1. theta-Al2O3, complex formed by aluminum-site hafnium and aluminum-site gallium, charge 0, spin 1/2, on the Al site with 4 O at a mean 1.77 Å and the Al site with 6 O at a mean 1.93 Å, about C1 symmetry, nucleus: Al with 6 O at 1.79 to 2.01 Å, 3.06 Å from the atom with the most spin: PBEsol on HSE06 geometries (remark: this charge is never the stable one) e²qQ/h of ²⁷Al -6.52 MHz, spin-up minus spin-down electron count in the atom's Voronoi cell 0.013 electrons
2. Al-terminated γ-TiAl(110) with subsurface interstitial H, indices of the four-atom cell, the most weakly bound atom of an adsorbed layer of 10.2 H atoms/nm² (7 per cell), with the others left on the surface, most stable site 2.15 to 5 Å deep: rev-vdW-DF2 z(H) − z(top atoms of clean surface) -5.54 Å, shortest H–Ti distance 1.98 Å, shortest H–Al distance 2.08 Å, distance d_H–H to the nearest neighbouring H of the overlayer 5.52 Å, H Bader charge -0.91 e
3. hydroxylated hexagonal La2O3(0001) (10.0 OH nm⁻²), reaction O-H* + TiCl4 → O-TiCl3* + HCl (first ligand exchange), 1.20 nm² cell: ωB97M-V//r2SCAN+rVV10 (remark: r2SCAN+rVV10 missed its lab check on barriers; other bonds change too; the path ends above the lowest product, and the step's own rise may be far lower; the products lie above the transition state; the saddle covers only part of the step) overall activation energy, largest rise from any state to a later one, with desorption included 2.14 eV
4. the product complex of the gas-phase ligand exchange SiH2I2 + Al(N(CH3)2)3 → SiHI2N(CH3)2 + AlH(N(CH3)2)2, singlet: ωB97X-D3(BJ) d(Al–H) for the bond formed by the reaction 1.58 Å, Al-H MBO (bond formed on reaction) 1.01
5. freestanding (101)-oriented tetragonal ZrO2 (P42/nmc) thin film with a thickness of 6 cation layers, indexed on a 3.6 × 3.6 × 5.2 Å cell, with 2 H2O taken up on each face, doped with 2 Y for Zr and 1 O vacancy per 45 Å² cell, dopants in the second cation layer: r2SCAN+rVV10 (remark: not checked against measurements; includes a lasting rearrangement of the host) doping reaction energy (reactant: bixbyite Y2O3, by-product: monoclinic ZrO2) -0.275 eV per Y
6. gaseous Hf2(acac)2(OiPr)6 in the saturated vapor over solid Hf2(acac)2(OiPr)6, molecular crystal, space group P-1, 1 formula unit per primitive cell, hypothetical packing copied from the Zr analogue: r2SCAN-D4//rev-vdW-DF2 (remark: the same calculation in rev-vdW-DF2 missed its lab check on differences between like compounds; melting and decomposition are ignored; this method overstates metal-organics' vapor pressures, on average over tenfold) amount fraction at the temperature at which the equilibrium vapour pressure is 1 Torr 1
7. gaseous Se(NH2)(OtBu), name: amido(tert-butoxo)selenium: ωB97M-V//ωB97X-D3(BJ) Se 4p component of the MO emptied upon vertical ionization 83 %, O 2p component of the MO emptied upon vertical ionization 8 %, rms radius of the orbital vacated by ionization without geometry relaxation 1.6 Å
8. the intermediate in the aqueous cleavage of the Si-O bond of Si(CH3)(OH)2-OH (a cluster model of a low-k organosilicate) by water, 3 further explicit waters, in pure water, associative path; at this point: adduct: ωB97M-V/SMD//B3LYP-D4 Si(central)–O(leaving) Wiberg index 0.62, net atomic charge of the silicon centre from intrinsic atomic orbitals 1.78 e, leaving-oxygen IAO charge -0.85 e